Calculated properties

Compound & Space group & Functional & Result \\
\hline
SrNi$_{5}$Sb$_{2}$ & Immm, no. 71 & r²SCAN & absorptive part of the interband relative permittivity at 0.5 eV 80; absorptive part of the interband relative permittivity at 0.75 eV 53; absorptive part of the interband relative permittivity at 1 eV 35; absorptive part of the interband relative permittivity at 1.25 eV 25; absorptive part of the interband relative permittivity at 1.5 eV 18; absorptive part of the interband relative permittivity at 2 eV 11 \\
Pd$_{5}$Ga & C2/m, no. 12 & r²SCAN & absorptive part of the interband relative permittivity at 3 eV 11; absorptive part of the interband relative permittivity at 5 eV 5.8 \\
TiNiGe$_{2}$ & P4/nmm, no. 129 & r²SCAN & absorptive part of the interband relative permittivity at 3 eV 17; absorptive part of the interband relative permittivity at 5 eV 11 \\
IrPdAl$_{2}$ & P4/mmm, no. 123 & r²SCAN & absorptive part of the interband relative permittivity at 3 eV 7.5; absorptive part of the interband relative permittivity at 5 eV 6.7 \\
CrNiRh2 & P4/mmm & r²SCAN & absorptive part of the interband relative permittivity at 3 eV 18; absorptive part of the interband relative permittivity at 5 eV 5.3 \\
vanadium aluminum carbide (V$_{2}$AlC) & R$\bar{3}$m, no. 166 & r²SCAN & absorptive part of the interband relative permittivity at 0.5 eV 64; absorptive part of the interband relative permittivity at 0.75 eV 61; absorptive part of the interband relative permittivity at 1 eV 37; absorptive part of the interband relative permittivity at 1.25 eV 24; absorptive part of the interband relative permittivity at 1.5 eV 22; absorptive part of the interband relative permittivity at 2 eV 17 \\
Y$_{3}$Sc$_{2}$Cu$_{3}$ & Immm, no. 71 & r²SCAN & absorptive part of the interband relative permittivity at 0.5 eV 70; absorptive part of the interband relative permittivity at 0.75 eV 51; absorptive part of the interband relative permittivity at 1 eV 38; absorptive part of the interband relative permittivity at 1.25 eV 23; absorptive part of the interband relative permittivity at 1.5 eV 15; absorptive part of the interband relative permittivity at 2 eV 10 \\
Ca$_{2}$Pd$_{7}$ZnP$_{3}$ & I$\bar{4}$m2, no. 119 & r²SCAN & absorptive part of the interband relative permittivity at 0.5 eV 36; absorptive part of the interband relative permittivity at 0.75 eV 40; absorptive part of the interband relative permittivity at 1 eV 53; absorptive part of the interband relative permittivity at 1.25 eV 35; absorptive part of the interband relative permittivity at 1.5 eV 24; absorptive part of the interband relative permittivity at 2 eV 15 \\
Rh$_{2}$SnSb & Pmc2$_{1}$, no. 26 & r²SCAN & absorptive part of the interband relative permittivity at 0.5 eV 7.1; absorptive part of the interband relative permittivity at 0.75 eV 14; absorptive part of the interband relative permittivity at 1 eV 25; absorptive part of the interband relative permittivity at 1.25 eV 27; absorptive part of the interband relative permittivity at 1.5 eV 24; absorptive part of the interband relative permittivity at 2 eV 22 \\
BaNiGa$_{3}$ & I4mm, no. 107 & r²SCAN & absorptive part of the interband relative permittivity at 3 eV 11; absorptive part of the interband relative permittivity at 5 eV 7.9 \\
Nb$_{3}$In & Cmcm, no. 63 & r²SCAN & absorptive part of the interband relative permittivity at 3 eV 22; absorptive part of the interband relative permittivity at 5 eV 11 \\
Zr$_{5}$Bi$_{3}$N & P6$_{3}$/mcm, no. 193 & r²SCAN & absorptive part of the interband relative permittivity at 0.5 eV 50; absorptive part of the interband relative permittivity at 0.75 eV 44; absorptive part of the interband relative permittivity at 1 eV 35; absorptive part of the interband relative permittivity at 1.25 eV 34; absorptive part of the interband relative permittivity at 1.5 eV 28; absorptive part of the interband relative permittivity at 2 eV 21 \\
TaRuRhCu & F$\bar{4}$3m, no. 216 & r²SCAN & absorptive part of the interband relative permittivity at 0.5 eV 76; absorptive part of the interband relative permittivity at 0.75 eV 49; absorptive part of the interband relative permittivity at 1 eV 13; absorptive part of the interband relative permittivity at 1.25 eV 29; absorptive part of the interband relative permittivity at 1.5 eV 32; absorptive part of the interband relative permittivity at 2 eV 20 \\
Nb$_{5}$Pt$_{3}$O & P6$_{3}$/mcm, no. 193 & r²SCAN & absorptive part of the interband relative permittivity at 3 eV 21; absorptive part of the interband relative permittivity at 5 eV 11 \\
CaYRu4 & F-43m & r²SCAN & absorptive part of the interband relative permittivity at 3 eV 11; absorptive part of the interband relative permittivity at 5 eV 6.3 \\
Y$_{4}$Ge$_{5}$Si$_{2}$ & P2/m, no. 10 & r²SCAN & absorptive part of the interband relative permittivity at 3 eV 15; absorptive part of the interband relative permittivity at 5 eV 8.7 \\
SrPt$_{2}$In & Pmma, no. 51 & r²SCAN & absorptive part of the interband relative permittivity at 3 eV 8.8; absorptive part of the interband relative permittivity at 5 eV 4.6 \\
CoNiCuGe & F-43m & r²SCAN & absorptive part of the interband relative permittivity at 3 eV 9.2; absorptive part of the interband relative permittivity at 5 eV 8.5 \\
CaY$_{3}$Fe & Pm$\bar{3}$m, no. 221 & r²SCAN & absorptive part of the interband relative permittivity at 0.5 eV 45; absorptive part of the interband relative permittivity at 0.75 eV 32; absorptive part of the interband relative permittivity at 1 eV 24; absorptive part of the interband relative permittivity at 1.25 eV 20; absorptive part of the interband relative permittivity at 1.5 eV 26; absorptive part of the interband relative permittivity at 2 eV 17 \\
LaIr4In2Ge4 & I-42m & r²SCAN & absorptive part of the interband relative permittivity at 3 eV 20; absorptive part of the interband relative permittivity at 5 eV 11 \\
Hf$_{8}$C$_{4}$ON$_{3}$ & R$\bar{3}$m, no. 166 & r²SCAN & absorptive part of the interband relative permittivity at 0.5 eV 62; absorptive part of the interband relative permittivity at 0.75 eV 27; absorptive part of the interband relative permittivity at 1 eV 10; absorptive part of the interband relative permittivity at 1.25 eV 12; absorptive part of the interband relative permittivity at 1.5 eV 11; absorptive part of the interband relative permittivity at 2 eV 4.9 \\
ordered CaMg$_{0.5}$Zn$_{1.5}$Ga$_{2}$ & P$\bar{4}$m2, no. 115 & r²SCAN & absorptive part of the interband relative permittivity at 3 eV 13; absorptive part of the interband relative permittivity at 5 eV 5.0 \\
NbCr$_{2}$P & Cmcm, no. 63 & r²SCAN & absorptive part of the interband relative permittivity at 3 eV 18; absorptive part of the interband relative permittivity at 5 eV 11 \\
A15 V$_{3}$Ir & - & r²SCAN & absorptive part of the interband relative permittivity at 3 eV 19; absorptive part of the interband relative permittivity at 5 eV 10 \\